DFT results

- Y2BaSi2O7F2 (P-1), N substituting for O (NO), Wyck. 2i, x/a = 0.32, y/b = 0.07, z/c = 0.35: r2SCAN with HSE06 band edges emission width at 300 K (electron capture at charge 0) 0.81 eV
- ottemannite tin sesquisulfide (Pnma), N substituting for S (NS), Wyckoff position 4c at (0.02, 0.25, 0.39): r2SCAN+rVV10 with HSE06 band edges transition level above valence band (0/-1) 0.39 eV, transition level below conduction band (0/-1) 0.85 eV
- Sr6Ga5N (R-3c), (10-14) surface, ending in Sr over Sr and 2 Ga: DFT-r2SCAN surface energy 0.65 J/m2
- CuGe2As3(011) surface (Imm2), Cu termination above As: DFT-r2SCAN work function 4.58 eV
- SrHfO3 (Pnma), interstitial O: r2SCAN with HSE06 band edges (remark: further charges may be stable) unpaired electrons (charge +2) 0.00, unpaired electrons (charge +1) 1, unpaired electrons (charge 0) 0.00, unpaired electrons (charge -2) 0.00
- Ge3Si13 (P1), Sn on Ge's site, site 1a at 0.5 0.82 0.06, in the growth that favours it most: r2SCAN with HSE06 band edges formation energy with Fermi level in mid gap 0.51 eV
- PdGeO4 (C2/m), N substituting for O (NO), Wyck. 4i, x/a = 0.39, y/b = 0, z/c = 0.14: r2SCAN+rVV10 with HSE06 band edges zero phonon line (hole capture at charge -1) 2.18 eV, relaxation energy (hole capture at charge -1) 0.53 eV, mean phonon energy (hole capture at charge -1) 57 meV, lower bound on the Huang Rhys factor (hole capture at charge -1) 9.2, classical barrier to nonradiative capture (hole capture at charge -1) 1.30 eV, emission peak if radiative (hole capture at charge -1) 1.65 eV
- CaAg0.75Pt0.25Sb (Pnma), configurationally random alloy: DFT-r2SCAN volume 24.6 Å³/atom
- Rb2In2(Te4O10)(TeO3)2 (P-1), Te on In's site, site 1f at 0.5 0 0.5: r2SCAN with HSE06 band edges (remark: further charges may be stable) transition level above valence band (+3/+1) 1.40 eV, transition level below conduction band (+3/+1) 2.91 eV
- ordered Cs0.4Rb0.6Br (C2/m), O substituting for Br (OBr), 4i site at (0.21, 0, 0.3), under the growth conditions most favorable for the defect: r2SCAN+rVV10 with HSE06 band edges formation energy with Fermi level at valence band top (charge +2) -0.66 eV, formation energy with Fermi level at valence band top (charge +1) -0.63 eV, formation energy with Fermi level at valence band top (charge 0) 0.79 eV, formation energy with Fermi level at valence band top (charge -1) 4.04 eV
- Fe4Tm3Ge4(011) surface (Immm), Tm termination above Fe: DFT-r2SCAN surface energy 1.36 J/m2
- rhombohedral perovskite lanthanum gallate, self-trapped hole (STH): DFT-r2SCAN trapping energy 0.34 eV, level above valence band 1.28 eV, distortion energy 0.94 eV
- MoGaSrO5(110) surface (C2/c), O termination above Sr, from the bulk band edges: r2SCAN+U ionization potential 4.32 eV
- B1 rubidium fluoride(100) surface, RbF termination above RbF: DFT-r2SCAN outer atoms move out from slab middle (Rb) 0.01 Å, outer atoms move out from slab middle (F) -0.05 Å
- InMg2SbN4(010) surface (Pmn21), Mg2N2 termination above InSbN, from the bulk band edges: DFT-HSE06 ionization potential 5.74 eV
- monoclinic yttrium aluminum nitride YAl$_{3}$N$_{4}$ (Cm), Mn-on-Y substitution: DFT-HSE06 transition level above valence band (+2/+1) 0.58 eV, transition level below conduction band (+2/+1) 3.16 eV, transition level above valence band (+1/0) 1.25 eV, transition level below conduction band (+1/0) 2.49 eV, transition level above valence band (0/-1) 2.06 eV, transition level below conduction band (0/-1) 1.68 eV
- benitoite-type BaSi4O9, O-site vacancy (VO), crystallographic site 12l, atomic coordinates 0.11, 0.44, 0.11: DFT-HSE06 (remark: further charges may be stable) emission width at 300 K (electron capture at charge +1) 0.92 eV
- dibismuth trimolybdenum dodecaoxide (Bi2Mo3O12) (P21/c), native Bi interstitial (Bi_i): r2SCAN with HSE06 band edges (remark: further charges may be stable) unpaired electrons (charge +3) 0.00, unpaired electrons (charge +2) 1, unpaired electrons (charge +1) 0.00
- Gd2Ba3O7 (I4/mmm): DFT-r2SCAN computed band gap 0.00 eV
- β-silicon nitride, Ag diffusing interstitially, charge state +1: RPA+ on HSE06's orbitals (remark: this method missed its lab check) migration barrier (along [0 0 1]) 0.07 eV
- SrBaSiS4(010) surface (P21/m), a half-occupied layer of S termination above BaSrSiS2: r2SCAN+rVV10 outer atoms move out from slab middle (S) -0.10 Å
- Ni21Sn2P4.333B1.667 (Fm-3m), configurationally random alloy: DFT-r2SCAN volume 11.1 Å³/atom
- GeSb4Se4(0001) surface (P-3m1), Sb termination above Sb and, on the other side, Se termination above Sb: r2SCAN+rVV10 mean surface energy 0.18 J/m², cleavage energy 22.5 meV/Å², mean tensile surface stress averaged over directions 0.6 N/m
- Ag5PO4Se (P4/nmm): r2SCAN with HSE06 band edges p type limit above valence band 0.18 eV, n type limit below conduction band -0.18 eV